{"compound": "Ti3Rh2In3", "space_group": "P-62m", "method": "r2SCAN meta-GGA", "density [g/cm³]": 8.19, "energy above competing phases [meV/atom]": -5, "cohesive energy [eV/atom]": 4.57, "states at Fermi level [per eV per atom]": 0.40}
{"compound": "Mg2BO3F", "space_group": "Pnma", "method": "r2SCAN+rVV10", "density [g/cm³]": 3.12, "energy above competing phases [meV/atom]": 4, "cohesive energy [eV/atom]": 5.91}
{"compound": "Co6Mn5Si", "space_group": "Immm", "method": "r2SCAN meta-GGA", "density [g/cm³]": 8.06, "energy above competing phases [meV/atom]": 49, "cohesive energy [eV/atom]": 4.34, "states at Fermi level [per eV per atom]": 0.49}
{"compound": "CaCu5-type Fe5Y", "method": "r2SCAN meta-GGA", "density [g/cm³]": 6.82, "energy above competing phases [meV/atom]": 21, "cohesive energy [eV/atom]": 4.57, "states at Fermi level [per eV per atom]": 0.81}
{"compound": "Mn2SiO4", "space_group": "Pnma", "method": "r2SCAN+U", "density [g/cm³]": 4.12, "experiment": "density 4.1545 g/cm³ (tephroite (olivine type), 298 K, X-ray density, X-ray diffraction)"}
{"compound": "Sr2OCN2", "space_group": "Pnma", "method": "r2SCAN meta-GGA", "density [g/cm³]": 3.77, "energy above competing phases [meV/atom]": 64, "cohesive energy [eV/atom]": 5.52}
{"compound": "Ni5Ge2", "space_group": "P63cm", "method": "r2SCAN meta-GGA", "density [g/cm³]": 9.06, "energy above competing phases [meV/atom]": 15, "cohesive energy [eV/atom]": 4.67, "states at Fermi level [per eV per atom]": 0.59}
{"compound": "ZrRhSb", "space_group": "P63/mmc", "method": "r2SCANh", "density [g/cm³]": 9.47, "energy above competing phases [meV/atom]": 403}
{"compound": "RhTc3", "space_group": "P63/mmc", "method": "r2SCAN meta-GGA", "density [g/cm³]": 11.73, "energy above competing phases [meV/atom]": -77, "cohesive energy [eV/atom]": 6.22, "states at Fermi level [per eV per atom]": 0.88}
{"compound": "Au7K2Cs", "space_group": "Amm2", "method": "r2SCAN meta-GGA", "density [g/cm³]": 9.67, "energy above competing phases [meV/atom]": 4, "cohesive energy [eV/atom]": 2.95, "states at Fermi level [per eV per atom]": 0.23}
{"compound": "PdSr", "space_group": "Cmcm", "method": "r2SCAN+rVV10", "density [g/cm³]": 6.06, "energy above competing phases [meV/atom]": -10, "cohesive energy [eV/atom]": 3.77, "states at Fermi level [per eV per atom]": 0.23}
{"compound": "V2Ta3B6", "space_group": "Cmmm", "method": "r2SCAN meta-GGA", "density [g/cm³]": 10.84, "energy above competing phases [meV/atom]": 13, "cohesive energy [eV/atom]": 7.22, "states at Fermi level [per eV per atom]": 0.29}
{"compound": "Mo3Ti3B4", "space_group": "Amm2", "method": "r2SCAN meta-GGA", "density [g/cm³]": 6.94, "energy above competing phases [meV/atom]": 8, "cohesive energy [eV/atom]": 6.29, "states at Fermi level [per eV per atom]": 0.27}
{"compound": "Fe4Mn", "space_group": "Fmmm", "method": "r2SCAN meta-GGA", "density [g/cm³]": 7.64, "energy above competing phases [meV/atom]": 86, "cohesive energy [eV/atom]": 4.29, "states at Fermi level [per eV per atom]": 0.78}
{"compound": "AgPt2Mg4", "space_group": "R-3m", "method": "r2SCAN meta-GGA", "density [g/cm³]": 7.85, "energy above competing phases [meV/atom]": 6, "cohesive energy [eV/atom]": 3.65, "states at Fermi level [per eV per atom]": 0.35}
{"compound": "TaMgN2", "space_group": "I41/amd", "method": "r2SCAN meta-GGA", "density [g/cm³]": 9.53, "energy above competing phases [meV/atom]": 72, "cohesive energy [eV/atom]": 6.10, "states at Fermi level [per eV per atom]": 0.20}
{"compound": "NiFe4", "space_group": "C2/m", "method": "GGA-PBEsol", "density [g/cm³]": 9.08, "energy above competing phases [meV/atom]": 94, "states at Fermi level [per eV per atom]": 1.01}
{"compound": "WNi2", "space_group": "Immm", "method": "r2SCAN meta-GGA", "density [g/cm³]": 13.77, "energy above competing phases [meV/atom]": 24, "cohesive energy [eV/atom]": 5.79, "states at Fermi level [per eV per atom]": 0.58}
{"compound": "VCaNaO4", "space_group": "Cmcm", "method": "r2SCAN meta-GGA", "density [g/cm³]": 3.05, "energy above competing phases [meV/atom]": 13, "cohesive energy [eV/atom]": 5.59}
{"compound": "AlNaH4", "space_group": "I41/a", "method": "r2SCAN+rVV10", "density [g/cm³]": 1.36, "energy above competing phases [meV/atom]": -9, "cohesive energy [eV/atom]": 2.59, "experiment": "density 1.28 g/cm³ (tetragonal)"}
{"compound": "Sm2BaTe4", "space_group": "Pnma", "method": "r2SCAN+rVV10", "density [g/cm³]": 6.16, "energy above competing phases [meV/atom]": -19}
{"compound": "NiTi2O5", "space_group": "Cmcm", "method": "r2SCAN meta-GGA", "density [g/cm³]": 4.34, "energy above competing phases [meV/atom]": 34, "cohesive energy [eV/atom]": 6.29}
{"compound": "Cr2Ta2C3", "space_group": "R-3m", "system": "non-spin-polarized", "method": "r2SCAN meta-GGA", "density [g/cm³]": 11.11, "cohesive energy [eV/atom]": 6.82, "states at Fermi level [per eV per atom]": 0.481}
{"compound": "Ga4Ti2Zr", "space_group": "I4/mmm", "method": "r2SCAN meta-GGA", "density [g/cm³]": 6.68, "energy above competing phases [meV/atom]": -6, "cohesive energy [eV/atom]": 4.35, "states at Fermi level [per eV per atom]": 0.61}
{"compound": "Al2CoMn2B2", "space_group": "Cmmm", "method": "r2SCAN meta-GGA", "density [g/cm³]": 5.72, "energy above competing phases [meV/atom]": 19, "cohesive energy [eV/atom]": 4.83, "states at Fermi level [per eV per atom]": 0.37}
{"compound": "Fe2Co3Al", "space_group": "Cmmm", "method": "r2SCAN meta-GGA", "density [g/cm³]": 7.64, "energy above competing phases [meV/atom]": 16, "cohesive energy [eV/atom]": 4.84, "states at Fermi level [per eV per atom]": 0.17}
{"compound": "Ir6VTi5", "space_group": "Immm", "method": "r2SCAN meta-GGA", "density [g/cm³]": 13.56, "energy above competing phases [meV/atom]": -18, "cohesive energy [eV/atom]": 6.82, "states at Fermi level [per eV per atom]": 0.42}
{"compound": "Rh3Co2Ca2B4", "space_group": "Fmmm", "method": "r2SCAN meta-GGA", "density [g/cm³]": 6.59, "energy above competing phases [meV/atom]": 33, "cohesive energy [eV/atom]": 5.48, "states at Fermi level [per eV per atom]": 0.38}
{"compound": "CuSbSe", "space_group": "Pnma", "method": "vdW-DF-cx", "density [g/cm³]": 5.97, "energy above competing phases [meV/atom]": 74}
{"compound": "AlTa4C3 MAX phase", "method": "GGA-PBEsol", "density [g/cm³]": 12.95, "energy above competing phases [meV/atom]": 0, "states at Fermi level [per eV per atom]": 0.34, "experiment": "density 13.18 g/cm³"}
{"compound": "SnNiLa2O6", "space_group": "P21/c", "method": "r2SCAN meta-GGA", "density [g/cm³]": 7.09, "energy above competing phases [meV/atom]": 6, "cohesive energy [eV/atom]": 5.96}
{"compound": "InHf3C", "space_group": "Pm-3m", "method": "r2SCAN meta-GGA", "density [g/cm³]": 12.07, "cohesive energy [eV/atom]": 6.36, "states at Fermi level [per eV per atom]": 0.409}